First-principles data

triclinic CN₂Nb₂W₂ (P1) by PET-MAD-S 1.6 (machine-learned potential) → incompressibility 284 GPa
trigonal Ba₃MoO₉Y₂ (P3̄m1) by GGA-PBEsol → hole effective mass (harmonic mean over directions) 1.177 m0